First-principles data

Q: What does r²SCAN-D4//ωB97X-D3(BJ) give for the gas-phase dissociative electron attachment e⁻ + SiF(OMe)2 → Si(OMe)2 + F⁻ (remark: not checked against measurements)?
A: The thermochemical threshold energy at 0 K is 1.49 eV.

Task: estimate the HSE06 result for the zirconium-vacancy pair (ZrSi–VO) in quartz (silicon dioxide) (space group P3221, no. 154) (charge +1, spin 1/2, about C1 symmetry, nucleus: O with 1 Si at 1.63 Å and 1 Zr at 1.89 Å, 4.57 Å from the atom with the most spin) (remark: this charge is never the stable one).
Answer: principal ¹⁷O hyperfine value (smallest in size) 0.85 MHz, principal ¹⁷O hyperfine value (middle in size) 1.50 MHz, principal ¹⁷O hyperfine value (largest in size) -5.30 MHz and core-polarization part of the isotropic ¹⁷O hyperfine coupling 1.52 MHz

Task: estimate the LDA result for a parallel bilayer of WSi2N4 sliding from AbBcBbA BcCaCcB to AbBcBbA CaAbAaC stacking (sites lettered from the bottom, anions in capitals) (remark: not checked against measurements).
Answer: 2D elastic constant C11 of one layer 579.2 N/m and 2D elastic constant C12 of one layer 169.4 N/m

Task: estimate the LDA result for Zr-doped rutile TiO2 (1 Zr replacing Ti in 8 formula units) ((101) film clamped to the lattice of SnO2, space group P1, the ideal rutile cell's axes) (remark: not checked against measurements; for one orientation of the dopants; undoped rutile TiO2 comes out much too soft; includes local shifts around the defects).
Answer: mean polar displacement of Ti along a 0.025 Å, mean polar displacement of Ti along b 0.024 Å and mean polar displacement of Ti along c 0.010 Å

Task: estimate the r2SCAN result for an O atom (bonded to 3 In and 1 Ga at 2.01 to 2.20 Å) in amorphous In-Ga-Zn oxide (In:Ga:Zn = 10:1:1) (defect-free, quenched sample 3) (remark: such values missed their lab check; a learned potential made the glass).
Answer: quadrupole coupling C_Q of ¹⁷O -1.94 MHz and field-gradient asymmetry η 0.89

Q: What does ωB97M-V/SMD//B3LYP-D4 with no outer waters give for aqueous [Ti(H3SiO4)(OH)2(H2O)3]⁺ (distorted octahedral, singlet, ligand bound by 1 O, protonated at O ×3; ligand, in any protonation state: silicate)?
A: The Wiberg bond order from Ti to the ligand's O is 0.90, the lowest Wiberg bond order from Ti to hydroxide is 1.02, the highest Wiberg bond order from Ti to hydroxide is 1.06, the lowest Wiberg bond order from Ti to water is 0.27 and the highest Wiberg bond order from Ti to water is 0.31.

Task: estimate the RPBE//rev-vdW-DF2 result for C2H2 adsorbed on the Si/Ti termination of Ti5Si3(0001) (remark: the same calculation in rev-vdW-DF2 missed its lab check; its magnetic state may differ from rev-vdW-DF2's; the program warned about an electronic state).
Answer: adsorption energy (negative if bound) -3.49 eV and formation energy (against CH4(g) and H2(g)) 1.04 eV

Q: What does rev-vdW-DF2 give for splitting of chemisorbed N(CH3)3 into adsorbed CH3N(CH2)CH3 and a hydrogen adatom on Al-terminated RuAl(100) (remark: this method missed its lab check)?
A: The activation barrier from the adsorbed reactant is 1.38 eV and the energy of the transition state relative to the gas-phase reactant is 0.39 eV.

Task: estimate the harmonic transition-state theory on RPBE//rev-vdW-DF2 result for CH3 loss from Si(CH3)3(OC(CH3)(CHC(CH3)(O)))* to give Si(CH3)2(OC(CH3)(CHC(CH3)(O)))* and CH3* on Mo(110) (remark: it probably has a faster way to split; only an estimate, as no saddle converged).
Answer: log10 of the forward rate constant in s⁻¹ (200 °C) 7.5, log10 of the forward rate constant in s⁻¹ (300 °C) 8.3, log10 of the forward rate constant in s⁻¹ (400 °C) 8.8, log10 of the backward rate constant in s⁻¹ (300 °C, per site at unit coverages) 4.2 and log10 of the reaction probability per collision from the gas (300 °C) -6.5

Task: estimate the RPBE-D3//r²SCAN+rVV10 result for CH4 adsorbed on a free sheet of graphene (coverage 0.77 per nm², intact).
Answer: adsorption energy (negative if bound) -0.14 eV

Task: estimate the RPBE//rev-vdW-DF2 result for the reaction acac* → CH3C(O)CHC(CH2)O* + H* on Rh(111) (acac: acetylacetonate).
Answer: activation barrier from the adsorbed reactant 0.43 eV

Q: What does r2SCAN give for an In atom (bonded to 6 O; 3.62 Å from the defect) at an O vacancy holding one H (charge +1; as H on metal; the missing O was bonded to 1 In, 1 Ga and 2 Zn; nearest metals Zn at 1.7 Å, Zn at 1.9 Å, Ga at 2.2 Å, In at 2.5 Å and Zn at 3.1 Å) in a-InGaZnO4 at a low density of 4.75 g/cm³ (remark: such values missed their lab check, which had only other elements; a learned potential made the glass; the sign means little, as η is near 1)?
A: The quadrupole coupling C_Q of ¹¹⁵In is -176 MHz and the field-gradient asymmetry η is 0.99.

Task: estimate the r²SCAN-D4/SMD//B3LYP-D4 result for the aqueous reaction Si(CH3)3(OSiH3) + H2SO4 → Si(CH3)3(OS(O)2(OH)) + SiH3(OH) (undissociated molecules at 1 mol/L in pure water, no explicit solvent) (remark: checked against only a few measurements).
Answer: Gibbs energy of reaction at 25 °C -1.0 kJ/mol

Q: What does r2SCAN give for interstitial nitrogen at the Σ3 (111)[1-10] symmetric tilt GB in NiAl (CsCl structure type) (one solute atom per 0.57 nm²) (remark: not checked against measurements)?
A: The segregation energy from an interstitial site in bulk NiAl (negative if bound) (most stable site) is -1.22 eV.

Q: What does a mean-field microkinetic model on rev-vdW-DF2 (worse than guessing on published processes) give for ruthenium thermal ALD on the Ru(10-15) surface by alternating Ru(TMM)(CO)3 and CH3OH pulses (doses: 10 Pa for 2 s then 100 Pa for 10 s, with 5 s purges, tmm: trimethylenemethane) (remark: this model missed its lab check; every site acts as a step edge in the model; the precursor already loosens a ligand as it lands; the model has no sink for the precursor's carbon, so any that stays limits growth; no growth of Ru, with solid C favoured; that may be false, as this functional puts deposition too far uphill)?
A: The net Ru growth per cycle (100 °C) is 0.00 atoms/nm², the net Ru growth per cycle (200 °C) is 0.00 atoms/nm², the net Ru growth per cycle (300 °C) is 0.00 atoms/nm² and the net Ru growth per cycle (400 °C) is 0.00 atoms/nm².

Q: What does r²SCAN-D4//ωB97X-D3(BJ) give for the gas-phase dipolar dissociation e⁻ + Fe(CO)3(N2) → Fe(CO)2(N2)⁻ + CO⁺ + e⁻ (remark: not checked against measurements; the double hybrid and the other functionals disagree)?
A: The thermochemical threshold energy at 0 K is 13.76 eV.

Task: estimate the LDA result for anatase TiO2 with 6 Zr for Ti in 8 formula units (one quasi-random cell, stress-free, space group P-1, the ideal anatase cell's axes a ≤ b, single domain at 0 K and fixed strain) (remark: the same calculation in r2SCAN+rVV10 missed its lab check).
Answer: permittivity between fields of ±1 MV/cm (along b) 23.8, polarization induced by 1 MV/cm (along b) 2.02 μC/cm² and energy density stored at 1 MV/cm (along b) 1.01 J/cm³

Task: estimate the r²SCAN+rVV10 result for Te vacancy (V_Te) in an unsupported 2H-WTe2 monolayer (remark: such values missed their lab check).
Answer: transition level above valence band (+2/0) -0.51 eV, transition level below conduction band (+2/0) 1.68 eV, transition level relative to the vacuum level (+2/0) -5.38 eV, transition level above valence band (0/-1) 1.16 eV, transition level below conduction band (0/-1) 0.02 eV and transition level relative to the vacuum level (0/-1) -3.72 eV

Task: estimate the scalar-relativistic MP2 result for an isolated pair of neutral Sc and Bi atoms (lowest electronic state found, relative to the separate atoms) (remark: not checked against measurements).
Answer: interaction energy (0.45 Å apart) 3225.8 eV, interaction energy (0.5 Å apart) 2359.7 eV, interaction energy (0.6 Å apart) 1333.0 eV, interaction energy (0.7 Å apart) 778.2 eV, interaction energy (0.8 Å apart) 476.4 eV and interaction energy (0.9 Å apart) 304.7 eV

Q: What does r²SCAN-D4//PBE0-D3(BJ) give for gaseous ZrMe2 (remark: a ground state's spin is unsure)?
A: The energy of the triplet relative to the singlet is -7.7 kJ/mol.

Q: What does HSE06 give for paired tungsten and sulfur vacancies on adjacent sites in freestanding monolayer 2H-WS2 (remark: not checked against measurements)?
A: The formation energy when neutral (from bcc W and α-S) is 8.36 eV, the formation energy when neutral (W-rich) is 6.99 eV and the formation energy when neutral (S-rich) is 5.62 eV.

Task: estimate the PBE0-D3(BJ)//ωB97X-D3(BJ) result for the gas-phase dissociative ionization e⁻ + GeCl2(PMe3) → GeCl2⁺ + PMe3 + 2 e⁻ (remark: not checked against measurements).
Answer: thermochemical threshold energy at 0 K 11.28 eV

Task: estimate the LDA result for Hf0.5Zr0.5O2 with the monoclinic P21/c structure and 6.25% cationic substitution by Ge (clamped to the polar phase's (111) plane at +2% biaxial strain, in its own lowest orientation, one quasi-random Hf15Zr15Ge2O64 cell) (remark: not checked against measurements).
Answer: shortest edge of the pseudocubic cell 4.900 Å, middle edge of the pseudocubic cell 5.078 Å and longest edge of the pseudocubic cell 5.248 Å

Task: estimate the r²SCAN-D4//ωB97X-D3(BJ) result for the gas-phase dissociative electron attachment e⁻ + AlMe2(NSi2H6) → AlMe2 + NSi2H6⁻ (remark: not checked against measurements).
Answer: thermochemical threshold energy at 0 K 1.81 eV

Q: What does PBEsol (partly with r²SCAN force constants) + T-matrix and Boltzmann transport give for calcium on the silicon site (CaSi) in β-trisilicon tetranitride (space group P63/m, no. 176) (charge -2, no free-carrier scattering, 1e20 defects/cm³, averaged over directions) (remark: the same calculation in r2SCAN missed its lab check on dopants that give free carriers; the defect's scattering is probably a little low; this method makes the pure crystal's conductivity far too high)?
A: The lattice thermal conductivity at 200 K is 60.5 W/(m K), the lattice thermal conductivity at 400 K is 40.6 W/(m K) and the lattice thermal conductivity at 600 K is 31.2 W/(m K).

Task: estimate the r²SCAN+rVV10 result for Dy-doped m-ZrO2 (P21/c), 12.5 cat% Dy, with 3.12% compensating O vacancies (stress-free, one quasi-random Zr28Dy4O62 cell).
Answer: mean static permittivity (at fixed strain) 19.4, lowest principal static permittivity (at fixed strain) 16.6, middle principal static permittivity (at fixed strain) 20.0 and highest principal static permittivity (at fixed strain) 21.6

Q: What does r²SCAN on r²SCAN+rVV10 geometries give for an unsupported 6-cation-layer Hf0.5Zr0.5O2 (100) slab cleaved from the centrosymmetric orthorhombic Pbcn phase (indexed on a 4.9 × 5.7 × 5.2 Å cell, Hf and Zr in alternate planes, with 2 H2O taken up on each face per 30 Å² cell) (remark: not checked against measurements; sensitive to the arrangement of H)?
A: The magnitude of the difference between its faces' vacuum levels is 0.00 eV.

Task: estimate the LDA result for the polar Pca2₁ phase of ZrO2 with 6.25 cat.% Y and 6.25 cat.% Ta (clamped to the polar phase's (001) plane at 0% biaxial strain, in its own lowest orientation, one quasi-random Zr28Y2Ta2O64 cell) (remark: not checked against measurements).
Answer: energy relative to the polar Pca21 film 0.0 meV per formula unit

Task: estimate the scalar-relativistic r²SCAN result for an isolated neutral Fe–Sn atom pair (lowest electronic state found, relative to the separate atoms) (remark: not checked against measurements).
Answer: interaction energy (0.7 Å apart) 616.9 eV, interaction energy (0.8 Å apart) 377.6 eV, interaction energy (0.9 Å apart) 241.4 eV, interaction energy (1 Å apart) 156.9 eV, interaction energy (1.1 Å apart) 101.4 eV and interaction energy (1.2 Å apart) 65.23 eV

Q: What does r²SCAN+rVV10 give for Pca2₁ HfO2 with 6.25% Ce on the cation sites ((001) film at -1% biaxial strain, one quasi-random Hf30Ce2O64 cell, uniform polarization reversal with the polar and spacer layers swapping roles)?
A: The mean travel of the anions relative to the cations is 0.571 Å and the effective charge of an anion over its travel is -1.98 e.

Q: What does ωB97M-V/SMD//B3LYP-D4 give for the wet-etch step in which H3PO4 in water breaks the In-O bond of the In2O3 cluster model In(OH)2(H2O)-OIn(OH)2(H2O) (3 further explicit waters, etchant at 1 mol/L, a path on which the metal first binds the new group) (remark: this method missed its lab check; the change with temperature is unreliable; the metal has fewer neighbors than in many solids, so may react far more easily than its film; the metal may hold too few waters; ωB97M-V's barriers on metals are below measured ones; forms with a further bridge, which can be much lower, were left out)?
A: The Gibbs energy barrier at 80 °C (largest rise from the reactants or any minimum reached first) is 32.4 kJ/mol, the log10 of the Eyring rate per bond in s⁻¹ (80 °C, 1 mol/L of etchant) is 8.1, the Gibbs energy barrier at 160 °C (largest rise from the reactants or any minimum reached first) is 33.3 kJ/mol and the log10 of the Eyring rate per bond in s⁻¹ (160 °C, 1 mol/L of etchant) is 8.9.

Task: estimate the r²SCAN+rVV10 result for SiF4 adsorbed on bare Pt(111) (coverage 0.94 per nm², intact) (remark: this method missed its lab check).
Answer: adsorption energy (negative if bound) -0.35 eV